D023-ZrGa3, (1 0 0) surface plane, 4.0 Å thick film by WC -> work function φ 3.77 eV
Hf4P2SeS3Cl2, ultrathin sheet by PBE (remark: doubtful: it includes the strain energy of another functional's geometry) -> E_mix (reference: Hf2PS2Cl and Hf2PSe2Cl sheets of the same type) 3.319 meV atom⁻¹
InAlPAs (No. 160), biaxially strained by +3% in the ordered crystal's own (0001) plane by PBEsol -> a-axis lattice constant 4.195 Å, cell parameter along the c axis 19.73 Å
TiPtSi2 (No. 31), (1 0 0) surface plane, 8.0 Å thick film by PBE -> work function φ 4.50 eV
Sc4O3Se2S (C2), (100) surface, 8.8 Å film by LDA (remark: doubtful: it includes the strain energy of another functional's geometry) -> surface energy 0.45 J m⁻²
PbSnSTe (No. 160) by PBEsol -> average volume per atom 28.0 Å^3/atom
KMgAs (No. 129) by PBEsol (remark: doubtful) -> ε_∞ (isotropic average) 6.912, static refractive index n(0) averaged over directions 2.629
HfZr3O8 (No. 25), Hf_Zr⁰ (site 2 of 2), 24 atoms/cell by r2SCAN -> avg. 1NN radial relaxation around the defect (+ outward, − inward) -0.024 Å, largest displacement of a host atom 0.024 Å
LaMnSi (P4/nmm), (100) surface, 8.0 Å film by MACE-MPA-0 (machine-learned potential) -> surface energy 0.84 J m⁻²
NbP (No. 109), (1 1 0) surface plane, 10.6 Å thick film by revPBE -> work function φ 3.72 eV
Rb2PdC2 (No. 164), (11-20) surface plane, 10.7 Å thick film by HSE06@PBE -> ionization potential 3.20 eV
ScSbSTe2 (Cm), sheet, 2 layers by PBE+D3(BJ) -> mean NN distance 2.750 Å, vertical height h between the lowest and highest atoms 16.88 Å, average interlayer spacing 9.788 Å
La4HfTi3O14 (No. 166) by PW91 -> E_form -3.46 eV per atom
GaAl2P3 (No. 156) by PBEsol -> C44 42.28 GPa
GeBiTe2 (No. 166), (11-20) surface plane, 8.3 Å thick film by PBEsol -> surface energy 0.35 J m⁻²
TiCo (P4/mmm) by PBEsol -> crystallographic density D_x 7.016 g/cm^3, mean NN distance 2.542 Å, average nearest-neighbor distance around Ti (CN = 12) 2.672 Å, average nearest-neighbor distance around Co (CN = 12) 2.672 Å